Boltzmann equation in r2SCAN predicts that alpha-scandium oxyhydroxide has a coherence fraction κ_C/(κ_P + κ_C) at 300 K from r2SCAN BTE calculations of 1.92 %, a max-to-min anisotropy ratio of the phonon thermal conductivity at 300 K from r²SCAN BTE calculations of 2.40, a smallest eigenvalue of the κ_L tensor at 300 K (r2SCAN-BTE) of 10.99 W/(m·K), a mean phonon Γ/ω at 300 K (r2SCAN BTE) of 1.34 % and an average κ_L at 300 K (BTE, r2SCAN) of 16.32 W/(m·K).
HSE06+D3 predicts that AgPtPS2 [P21/c] has an E_f of -0.46 eV/atom.
r2SCAN with the coupling to phonons gives Sc2Ti2N3 [C2/m, No. 12] a r2SCAN electronic specific heat coefficient γ, including any spin-orbit correction of 8.97 mJ/(mol K²).
r2SCAN+U gives Cu2NiO3 [Pmmn, No. 59] a ρ_calc of 6.59 g cm⁻³ and an energy relative to competing phases of 47 meV atom⁻¹.
DFT (r2SCAN) predicts that the (1 0 0) face of NaAg4Ga2 [P42/mnm, No. 136] has a surface formation energy of 0.69 J m-2.
r2SCAN+rVV10 predicts that ZnBeTe2 [I-42d] (temperature: 300) has a lattice contribution to the thermal conductivity at 300 K, maximized over direction (Boltzmann equation, r2SCAN functional) of 17.23 W/(m·K), an isotopically pure average lattice thermal conductivity at 300 K (r2SCAN, BTE) of 17.80 W/(m·K), a r2SCAN BTE 4ph share of heat-carrying phonon scattering at T = 300 K of 9.4 %, a κ-weighted median phonon MFP (r2SCAN, BTE, 300 K) of 205.5 nm, a lattice thermal conductivity along the a axis at 300 K from the Boltzmann transport equation with r2SCAN of 17.23 W/(m·K) and a lattice thermal conductivity along the b axis at 300 K (BTE, r2SCAN) of 17.23 W/(m·K).
r2SCAN, for the best-conducting or the mean polarisation gives Pt5Te4 [P21/c, No. 14] (remark: above a zero of ε1 at 2.73 eV that is too damped to count) a lowest plasmon energy (best-conducting or mean polarization) of 17.88 eV.
r2SCAN+rVV10 predicts that CsHgBr3 [P3121] has a net magnetization of 0.00 μB/atom.
r2SCAN+rVV10 gives Rb2Au3 [Immm, No. 71] a ρ_calc of 8.92 g cm⁻³, an energy relative to competing phases of -32 meV atom⁻¹, an E_coh per atom of 2.88 eV/atom and an electronic density of states at the Fermi level N(E_F) of 0.19 per eV per atom.
DFT (r2SCAN) gives Ca4MgSn3 [I4/mcm] a width of the hyperbolic energy window of 0.07 eV, a C* of 4, a L* of 76, a redness (a*) of -3, a b* component in CIE L*a*b* color space of 1 and a lowest of the three principal plasma energies of 1.93 eV.
DFT (r2SCAN) gives CaV2O5 [Pmmn] a ρ_calc of 3.70 g cm⁻³, an energy relative to competing phases of -14 meV atom⁻¹ and an E_coh per atom of 6.11 eV/atom.
Boltzmann equation in PET-MAD, on a structure that the potential relaxed and DFT didn't predicts that GaAl2P3 [Cc] (temperature: 300) has a four-phonon scattering fraction for heat-carrying phonons at 300 K (BTE, MLIP) of 5.3 %, a mean free path above which phonons carry half of the heat at 300 K (Boltzmann transport, machine-learned potential) of 338.2 nm, an a-axis lattice thermal conductivity at 300 K (BTE, machine-learned potential) of 35.55 W/(m·K), a MLIP-BTE κ_l ∥ b at 300 K of 28.96 W/(m·K) and a phonon thermal conductivity along the c axis at 300 K from the BTE with an ML potential of 37.91 W/(m·K).
DFT (r2SCAN) predicts that YPd7Cu5 [Imm2, No. 44] has an E_f of -0.34 eV/atom.
DFT (r2SCAN) gives the (0 1 0) face of Sr2CaO3 [Fddd, No. 70] a surface formation energy of 0.64 J m-2.
r2SCAN+rVV10 gives the (10-11) face of Zn3In2S6 [R3, No. 146] (remark: may be polar) a surface formation energy of 0.74 J m-2.
hybrid DFT (HSE06) gives Cs2CuNbTe4 [Fddd, No. 70] a calculated minimum direct band gap of 1.76 eV.
HSE06+D3 predicts that PbCuAsO4 [P-1, No. 2] has a net magnetization of 0.00 μB/atom.
DFT (r2SCAN) gives the (001) surface of FeGe3 [P-1] a workfunction of 4.54 eV.
hybrid DFT (HSE06) gives Tl2MgSiTe4 [I-42m, No. 121] a calculated energy gap of 1.15 eV.
DD-r2SCANH with spin-orbit coupling gives cadmium telluromolybdate [P-421m, No. 113] a calculated energy gap of 5.09 eV. As measured, it has a band gap of 3.59 eV (tetragonal).
TASK predicts that In3AsP2 [Cc, No. 9] has a calculated E_g^dir − E_g (TASK) of 0.00 eV.
DFT (r2SCAN) predicts that Sr2FeAlPO3 [P4/nmm, No. 129] has a net magnetization of 0.00 μB/atom.
DFT (r2SCAN) gives La2Te [I4/mmm, No. 139] an intermediate principal plasma energy normalized to the largest of 1, a fraction of incident solar radiation absorbed by a flat surface of 42 %, a daylight transmittance at a film thickness of 10 nm of 44 %, a LSPR quality factor −ε′/ε″ (λ = 633 nm) of 0.56, a 633 nm reflectivity of 59 % and a reflectance difference between polarizations at 633 nm of 11 points.
DFT (r2SCAN) gives gadolinium scandate [P63cm, No. 185] a shear modulus μ of 73 GPa and a modulus of elasticity in tension of 189 GPa.